Simulation summary

* barium iron tantalate (space group P4/mmm), P4/mmm chemical order, 67% hetero-pairs: DFT-PBEsol (remark: not the ground state) E_f -2.62 eV atom⁻¹